Computed values

Task: estimate the r²SCAN result for the (110) surface of HfZrAg in P4/mmm (9.0 Å film).
Answer: mean distance to the nearest neighbour 2.911 Å, distance between the film's outermost nuclei 6.785 Å and shortest distance between two atoms 2.882 Å

Task: estimate the HSE06 result for monoclinic K2Li2HfSe4 (0 1 0) in No. 12 (6.0 Å thick).
Answer: mean distance to the nearest neighbour 2.655 Å, distance between the film's outermost nuclei 6.680 Å and shortest distance between two atoms 2.417 Å

Task: estimate the r²SCAN result for trigonal Sc3Zn2Ga (11-20) in No. 164 (9.3 Å thick).
Answer: mean distance to the nearest neighbour 2.839 Å, distance between the film's outermost nuclei 7.189 Å and shortest distance between two atoms 2.816 Å

Q: What does HSE06 give for tetragonal Li2TlAsS4 (1 0 0) in No. 121 (9.9 Å thick)?
A: The mean distance to the nearest neighbour is 2.371 Å, the distance between the film's outermost nuclei is 9.036 Å and the shortest distance between two atoms is 2.139 Å.

Task: estimate the PBEsol result for the (001) surface of CmAs in Fm-3m (14.5 Å film).
Answer: mean distance to the nearest neighbour 2.882 Å, distance between the film's outermost nuclei 11.75 Å and shortest distance between two atoms 2.840 Å

Task: estimate the r²SCAN result for tetragonal YZrN2 (1 1 0) in No. 123 (4.7 Å thick).
Answer: mean distance to the nearest neighbour 2.238 Å, distance between the film's outermost nuclei 2.549 Å and shortest distance between two atoms 2.113 Å

Task: estimate the PBEsol result for a (001) surface slab of La3Ag2Al4 (thickness ≈ 8 Å, indices referred to the ordered cell, Mg substituted for the outermost Al).
Answer: mean distance to the nearest neighbour 2.885 Å, height between the outermost atoms 6.241 Å and distance from a replaced site to the nearest atom of the rest of the film 2.782 Å

Q: What does r²SCAN give for the (110) surface of IrNiSi in F-43m (3.8 Å film)?
A: The mean distance to the nearest neighbour is 2.322 Å, the distance between the film's outermost nuclei is 1.971 Å and the shortest distance between two atoms is 2.314 Å.

Task: estimate the PBEsol result for cubic BaPdSn (0 0 1) in No. 198 (10.6 Å thick).
Answer: mean distance to the nearest neighbour 2.747 Å, distance between the film's outermost nuclei 8.959 Å and shortest distance between two atoms 2.581 Å

Q: What does r²SCAN give for hexagonal ZrZn3 (0001) in No. 194 (8.6 Å thick)?
A: The mean distance to the nearest neighbour is 2.657 Å, the distance between the film's outermost nuclei is 6.551 Å and the shortest distance between two atoms is 2.612 Å.

Q: What does r²SCAN give for orthorhombic Cu2GeS2Te (1 0 0) in No. 44 (3.9 Å thick)?
A: The mean distance to the nearest neighbour is 2.246 Å, the distance between the film's outermost nuclei is 2.826 Å and the shortest distance between two atoms is 2.183 Å.

Q: What does PBEsol give for a (110) surface slab of SrLa2 (~8 Å thick, outermost Sr replaced by Eu)?
A: The mean distance to the nearest neighbour is 3.508 Å, the height between the outermost atoms is 5.561 Å and the distance from a replaced site to the nearest atom of the rest of the film is 3.835 Å.